Simulation summary

In$_{2}$GaAs$_{2}$Sb (P3m1, no. 156), (11$\bar{2}$0) slab, t$_{film}$ = 6.5 Å by DFT (PBEsol) → E$_{surf}$ 0.50 J/m²